DFT results

compound  space group  case  functional  remark  result
AsScSe  No. 139  -  HSE06  -  arithmetic mean of the Voigt and Reuss shear moduli 51.88 GPa; Hill Young's modulus E_H 130.9 GPa; elastic stiffness coefficient c11 167.6 GPa; elastic stiffness coefficient c12 85.89 GPa; elastic stiffness coefficient c13 39.71 GPa; elastic stiffness coefficient c33 162.8 GPa
hexagonal-diamond Ge  P63/mmc  -1.2% biaxial strain in the (11-20) plane  r2SCAN  -  lowest optical phonon frequency at Γ (imaginary shown as negative) 55.02 cm^-1
ordered PbGe0.4Si0.6  No. 160  -  PBEsol  -  DOS within ~0.2 eV of E_F 0.450 states/eV per atom
GaGeKSSe3  No. 1  -  HSE06  -  formation energy per atom -0.76 eV atom⁻¹
Cd4HgSeTe4  No. 82  +1.2% uniaxial strain along [110]  HSE06  without LO-TO splitting  ω_max(Γ) 168 cm^-1
Al3Ru2  No. 139  +1% uniaxial strain along [100]  r2SCAN  -  DOS within ~0.2 eV of E_F 0.243 states/eV per atom; ΔE vs. the undeformed cell 1.115 meV/atom; uniaxial stress σ (positive in tension) 2.689 GPa
C2Ge6PbSi7  No. 44  -  PBEsol  -  lowest optical phonon frequency at Γ (imaginary shown as negative) 19.99 cm^-1
Al3La2Pt  No. 166  at 2 GPa  optB88-vdW  -  lowest optical phonon frequency at Γ (imaginary shown as negative) 84.07 cm^-1
AgClSSr  No. 129  +2.4% uniaxial strain along [001]  r2SCAN+D3(BJ)-ATM  -  lowest optical phonon frequency at Γ (imaginary shown as negative) 41.28 cm^-1; mean clamped-ion dielectric constant 5.072; n_∞ (orientational average) 2.252
ordered Mg0.2Zn0.8Te  No. 82  -  r2SCAN0  -  calculated E_gap 3.39 eV
Bi2Sc3  No. 166  -  LDA  -  DOS within ~0.2 eV of E_F 1.130 states/eV per atom
SrZnCdF6  P312  -  SevenNet-0 (machine-learned potential)  -  arithmetic mean of the Voigt and Reuss shear moduli 22.38 GPa; Hill Young's modulus E_H 60.21 GPa; highest Γ-point phonon frequency of the simulation cell 400.5 cm^-1; energy of mixing ΔE_mix (reference states: SrZn2F6 and SrCd2F6, both in space group P-31m) 4.958 meV/atom; polycrystalline Poisson's ratio ν (Hill average) 0.345; longitudinal acoustic velocity (polycrystalline average) 4.655 km/s
I4In2Sr  No. 12  at 2 GPa  r2SCAN  -  calculated minimum vertical band gap 2.618 eV
GdSiO  C2/m  -2% uniaxial strain along [11-20]  PBEsol  -  longest Si bond length in the first coordination shell 2.399 Å; mean ε_trans 0.552 %
In5AlAs3Bi3  P3m1  -  PET-MAD-S 1.6 (machine-learned potential)  -  elastic stiffness coefficient c44 19.94 GPa; polycrystalline Poisson's ratio ν (Hill average) 0.295; longitudinal acoustic velocity (polycrystalline average) 3.430 km/s; transverse sound velocity v_t of the polycrystalline aggregate 1.849 km/s; Debye temperature Θ_D from the average sound velocity 193.3 K
ordered AlAs0.25Sb0.75  No. 121  -  r2SCAN  -  formation energy per atom -0.34 eV atom⁻¹
CSiSnZr  No. 156  -  HISS  -  lowest optical phonon frequency at Γ (imaginary shown as negative) -25.42 cm^-1
chalcopyrite MgP2Sn  -  +3.6% uniaxial strain along [110], other dimensions held  r2SCAN  -  ΔE vs. the undeformed cell 10.26 meV/atom; uniaxial stress σ (positive in tension) 3.557 GPa
AuGaZr2  No. 47  -  PET-OMat-S (machine-learned potential)  -  incompressibility 113 GPa
CsLiO  No. 129  -  PBEsol  -  volume per atom 17.9 Å³ per atom
AgAlMgNi  No. 216  -  PBEsol  -  volume per atom 14.5 Å³ per atom
Ge4HfNi4Ti2Zr  No. 6  -  vdW-DF3-opt2  doubtful  m_e* 0.78 mₑ
Hg2PbSeTe3Zn  No. 25  -  HSE06  -  calculated E_gap 0.48 eV
ordered Mg0.5Cd0.5Te  No. 115  +3% biaxial strain in the (001) plane  PET-MAD-S 1.6 (machine-learned potential)  -  isotropic average of the lattice thermal conductivity tensor at 300 K 6.870 W/(m·K); phonon thermal conductivity perpendicular to the c-axis at 300 K 7.268 W/(m·K); c-axis lattice thermal conductivity at 300 K 6.075 W/(m·K); average lattice thermal conductivity of the isotopically pure crystal at 300 K 7.074 W/(m·K)
BeGe2N4Zn  No. 82  -  PET-OMat-S (machine-learned potential)  -  formation energy per atom -0.43 eV atom⁻¹
FeHf2Mn3  No. 166  +2% uniaxial strain along [0001], other dimensions held  PBEsol  -  lowest optical phonon frequency at Γ (imaginary shown as negative) 135.8 cm^-1
S4Sc3  No. 139  +0.8% biaxial strain in the (100) plane  PBEsol  -  electrical resistivity at 300 K 24.2 uOhm cm
AgBaCaIrN  No. 74  +1% biaxial strain in the (001) plane, other dimensions held  PET-OMat-S (machine-learned potential)  without LO-TO splitting  ω_max(Γ) 762 cm^-1
S2Te2TiW  No. 187  -  optPBE-vdW  -  calculated E_gap 0.00 eV
Au3LiY4  No. 123  -  PET-MAD-S 1.6 (machine-learned potential)  -  lowest optical phonon frequency at Γ (imaginary shown as negative) 37.36 cm^-1
Cs2MgC2O6  R-3m  -  PBEsol  -  incompressibility 26 GPa
ordered Mg0.2Cd0.8Se  No. 119  -  sX-LDA  -  calculated minimum vertical band gap 1.538 eV